Computed values

## carbon dangling bond back-bonded to three silicon atoms near the interface of SiO2 on the polar basal faces of 4H-SiC (model #4), 0.8 Å into the 4H-SiC from interface 2, the C face, (000-1), of 4H-SiC against SiO2, total charge 0, reaction: C• + H2 → C-H + H
r²SCAN results
remark: one path at one site in one model; the reactants have a lower arrangement; the same calculation in HSE06 missed its lab check
energy change from the isolated neutral dangling bond and gaseous H2 to the initial state: 0.88 eV